| compound | space group | method | result |
|---|---|---|---|
| V$_6$FeSn | Pm-3 | DFT-r2SCAN | 3d-projected electron count per V site in the occupied bands 4.0; band center ε_3d − E$_F$ of occupied V states -1.58 eV; 3d-projected electron count per Fe site in the occupied bands 6.7; band center ε_3d − E$_F$ of occupied Fe states -2.51 eV; 5s-projected electron count per Sn site in the occupied bands 1.3; band center ε_5s − E$_F$ of occupied Sn states -8.85 eV |
| BaAg$_2$SnSb$_2$ | P-3m1 | r2SCAN+rVV10 | 5p-projected electron count per Ba site in the occupied bands 6.0; band center ε_5p − E$_F$ of occupied Ba states -13.87 eV; 4d-projected electron count per Ag site in the occupied bands 9.8; band center ε_4d − E$_F$ of occupied Ag states -4.96 eV; 5s-projected electron count per Sn site in the occupied bands 1.9; band center ε_5s − E$_F$ of occupied Sn states -6.36 eV |